Calculated properties

According to SCAN, Ca3 O14 Sn1 Ta4 in R-3m (remark: doubtful: it includes the strain energy of another functional's geometry) has a ΔE_mix vs. Fd-3m Ca2Ta2O7 and Fd-3m Sn2Ta2O7 of -3.574 meV atom⁻¹.